We ran HSE06 on r²SCAN geometries on a Ga atom (bonded to 4 O; 1.80 Å from the defect) at an O vacancy (charge +2; the missing O was bonded to 1 In, 1 Ga and 1 Zn; nearest metals Ga at 1.8 Å, Zn at 1.8 Å, In at 2.2 Å, Zn at 2.8 Å and Zn at 3.3 Å) in InGaZnO4 in a low-density amorphous state at 5.53 g/cm³ (remark: such values missed their lab check; a learned potential made the glass) and found that its C_Q(⁷¹Ga) is 13.1 MHz.